Simulation summary

Compound & Symmetry & Case & Method & Remark & Result \\
\hline
cubic zinc telluride & - & defect pair of Te-site Cl and a missing Zn atom, charge -1, C3v symmetry, local vibrational mode: the only one, mostly of atoms other than the defect's Cl, in a phonon gap & DFT (r2SCAN) & - & fraction of the mode's kinetic energy on a Zn atom 2.56 Å from the defect's Cl atom (larger fraction of 2 such atoms) 0.12; fraction of the mode's kinetic energy on a Zn atom 2.56 Å from the defect's Cl atom (smaller fraction of 2 such atoms) 0.12; kinetic energy distribution (KED) fraction for one zinc atom 2.57 Å from the defect's chlorine 0.12; fraction of the mode's kinetic energy localized on the defect's Cl atom 0.09 \\
hexagonal gallium(III) nitride & - & defect pair of Ga-site Fe and Ga-site Si, charge 0, C1 symmetry, local vibrational mode: the 3rd highest of 8, mainly a stretch of N-Si & DFT (r2SCAN) & may lie within the host's longitudinal optical band & KE(N)/KE(mode) for N at 1.79 Å from defect Si (maximum over 3 such atoms) 0.55; fraction of the mode's kinetic energy localized on the defect's Si atom 0.12; kinetic energy distribution (KED) fraction for the 2nd most contributing of 3 N atoms located 1.79 Å from the defect Si 0.11; proportion of the vibrational mode's kinetic energy carried by an N neighbour 1.79 Å away from the Si of the defect (3rd greatest share of 3 such neighbours) 0.03; fractional contribution to the kinetic energy of the mode from one nitrogen atom located 1.74 Å from the defect silicon 0.02 \\
3C-gallium(III) phosphide & - & defect pair of P-site N and Ga-site Zn, charge -1, C3v symmetry, local vibrational mode: the highest of 2, 2-fold degenerate & DFT (r2SCAN) & - & fraction of the mode's kinetic energy localized on the defect's N atom 0.92 \\
zinc-blende gallium antimonide & - & defect pair of Sb-site Si and the H interstitial, charge 0, C3v symmetry, local vibrational mode: the 2nd highest of 4, a bend or wag of H across its bonds to Si and Ga, 2-fold degenerate & DFT (r2SCAN) & less sure, as it changed much with one k-point & fraction of the mode's kinetic energy localized on the defect's H atom 0.85; fraction of the mode's kinetic energy localized on the defect's Si atom 0.13 \\
zinc-blende gallium(III) arsenide & F-43m & defect pair of As-site Si and the Li interstitial, charge 0, C3v symmetry, local vibrational mode: the 4th highest of 4, shared by the defect's Si and Li & DFT (r2SCAN) & - & fraction of the mode's kinetic energy localized on the defect's Li atom 0.55; fraction of the mode's kinetic energy localized on the defect's Si atom 0.25; kinetic energy distribution (KED) fraction for one gallium atom 2.37 Å from the defect's silicon 0.12; tilt of the defect Li atom's oscillation direction away from ⟨111⟩ 1 deg \\
wurtzite aluminum nitride & P63mc & interstitial Al, charge +3, Cs symmetry, local vibrational mode: the 2nd highest of 2, mostly of atoms other than the defect's Al, in a phonon gap & DFT (r2SCAN) & - & mode kinetic energy fraction on Al at 2.44 Å from the defect's Al 0.10; fraction of the mode's kinetic energy on a nearby Al atom 0.09; fraction of the mode's kinetic energy localized on the defect's Al atom 0.09; fraction of the mode's kinetic energy on a nearby N atom (larger contribution of 2 such atoms) 0.09; fraction of the mode's kinetic energy on a nearby N atom (smaller contribution of 2 such atoms) 0.06; fractional contribution to the kinetic energy of the mode from one nitrogen atom located 2.14 Å from the defect aluminum 0.04 \\
zircon-type ZrSiO4 & - & defect pair of Zr-site La and the H interstitial, charge 0, C1 symmetry, local vibrational mode: the highest of 4, mainly a stretch of O-H & DFT (r2SCAN) & - & fraction of the mode's kinetic energy localized on the defect's H atom 0.94; fractional contribution to the kinetic energy of the mode from one oxygen atom located 0.99 Å from the defect hydrogen 0.06; tilt of the defect H atom's oscillation direction away from the c-axis 86 deg \\
B3 aluminum arsenide & - & defect pair of As-site O and the H interstitial, charge +2, Cs symmetry, local vibrational mode: the 3rd highest of 7, a bend or wag of H across its bond to O & DFT (r2SCAN) & - & fraction of the mode's kinetic energy localized on the defect's H atom 0.74; fraction of the mode's kinetic energy localized on the defect's O atom 0.16; fraction of the mode's kinetic energy on an Al atom 1.93 Å from the defect's O (larger fraction of 2 such atoms) 0.04; fraction of the mode's kinetic energy on an Al atom 1.93 Å from the defect's O (smaller fraction of 2 such atoms) 0.04; tilt of the defect H atom's oscillation direction away from ⟨100⟩ 12 deg \\
zinc-blende indium(III) phosphide & F-43m & defect pair of P-site N and P-site O, charge +1, Cs symmetry, local vibrational mode: the 6th highest of 6, in a phonon gap & DFT (r2SCAN) & the structure may be metastable in r2SCAN & fraction of the mode's kinetic energy localized on the defect's O atom 0.77; KE(In)/KE(mode) for In at 2.21 Å from defect O (maximum over 3 such atoms) 0.06; kinetic energy distribution (KED) fraction for the 2nd most contributing of 3 In atoms located 2.21 Å from the defect O 0.05; proportion of the vibrational mode's kinetic energy carried by an In neighbour 2.21 Å away from the O of the defect (3rd greatest share of 3 such neighbours) 0.05; tilt of the defect O atom's oscillation direction away from ⟨111⟩ 1 deg \\
zinc-blende ZnSe & F-43m & defect pair of Se-site N and a missing Zn atom, charge -2, C3v symmetry, local vibrational mode: the highest of 2, 2-fold degenerate & DFT (r2SCAN) & - & fraction of the mode's kinetic energy localized on the defect's N atom 0.91; mode KE fraction on one Zn at 1.96 Å from defect N (max. of 3 values) 0.03; 2nd largest fractional contribution to the mode kinetic energy among the 3 Zn neighbours 1.96 Å away from the N of the defect 0.03; fraction of the mode's kinetic energy on a Zn atom 1.96 Å from the defect's N atom (3rd largest fraction among 3 such atoms) 0.03 \\
cubic yttria & Ia-3 & defect pair of the H interstitial and the H interstitial, charge 0, C1 symmetry, local vibrational mode: the 6th highest of 6, a bend or wag of H across its bond to O & DFT (r2SCAN) & the structure may be metastable in r2SCAN & mode KE fraction carried by the defect H closest to O 0.92; fractional contribution to the kinetic energy of the mode from one oxygen atom located 0.98 Å from the defect hydrogen 0.03; angle relative to ⟨110⟩ at which the defect's hydrogen closest to oxygen vibrates 12 deg \\
alpha-aluminum oxide & - & defect pair of Al-site Y and interstitial O, charge 0, C1 symmetry, local vibrational mode: the 2nd highest of 2, mainly a stretch of Al-O & DFT (r2SCAN) & may lie within the host's longitudinal optical band & fractional contribution to the kinetic energy of the mode from one aluminum atom located 1.72 Å from the defect oxygen 0.24; fraction of the mode's kinetic energy localized on the defect's O atom 0.16; fraction of the mode's kinetic energy on a nearby O atom 0.12; mode kinetic energy fraction on O at 1.42 Å from the defect's O 0.05 \\